DFT results

With HSE06 on r2SCAN geometries, we obtain for a Zn atom (bonded to 4 O at 1.91 to 2.08 Å) in a-InGaZnO4 (low density, 5.24 g/cc) (pristine, quenched model 4) (remark: such values missed their lab check; a learned potential made the glass) a quadrupole coupling C_Q of ⁶⁷Zn of -8.6 MHz.